rev-vdW-DF2 predicts that tetragonal ScTaP2 (P4/mmm, #123) (with the lattice vectors of ScZrP2) has an average DOS within approximately ±0.2 eV of the Fermi level of 0.565 states/eV per atom and an average band velocity magnitude at E_F of 6.140 10⁵ m/s.